Calculated properties

Zn4YBa in Immm / HISS (remark: doubtful: it relaxed to a cell whose proportions differ from the given one's by over 8%; without LO-TO splitting) / maximum zone-center phonon frequency (no LO-TO splitting): 165 1/cm
W2ZrTa3 in P4/mmm / HSE12 (remark: without LO-TO splitting) / maximum zone-center phonon frequency (no LO-TO splitting): 201 1/cm